Simulation summary

crystal & space group & method & remark & net magnetization [μB per atom] \\
\hline
TmPdP & No. 62 & r²SCAN+rVV10 & 4f moments left out & 0.00 \\
ordered Mg$_{0.25}$Cd$_{0.5}$Zn$_{0.25}$Se & No. 82 & r²SCAN+rVV10 & - & 0.00 \\
Nb$_{2}$MoOs & No. 216 & r2SCAN meta-GGA & - & 0.00 \\
Ra$_{2}$La$_{2}$O$_{5}$ & No. 64 & HSE06 hybrid DFT & - & 0.00 \\
ScCr(BO$_{3}$)$_{2}$ & No. 148 & r²SCAN+U & the magnetic order is undecided & 0.30 \\
Cu$_{2}$TiSe$_{3}$ & No. 12 & HSEsol & - & 0.00 \\
Hf2MoIr & Fm-3m & r2SCAN meta-GGA & - & 0.00 \\
Tl$_{2}$Te$_{3}$O$_{7}$ & No. 2 & r2SCAN meta-GGA & - & 0.00 \\
titanium diselenide (TiSe$_{2}$) & No. 227 & r²SCAN+rVV10 & - & 0.00 \\
AlGeTe3 & R-3 & r²SCAN+rVV10 & - & 0.00 \\
NdAuGa$_{3}$ & No. 107 & DFT (PBEsol) & 4f moments left out & 0.00 \\
SiSb & No. 12 & r²SCAN+D4 & - & 0.00 \\